compound & case & functional & remark & adsorption energy (negative values indicate binding) [eV] & shift in adsorption energy vs. the clean surface (positive if weaker) [eV] \\
\hline
Ru(Me-amd)2(CO)2 adsorbed on Ru(0001) precovered with 10.1 H per nm² & 1.59 nm² cell, Me-amd: N,N'-dimethylacetamidinate & RPBE//rev-vdW-DF2 & the same calculation in rev-vdW-DF2 missed its lab check on clean surfaces; the search may have missed a lower arrangement of the layer & 0.45 & 1.24 \\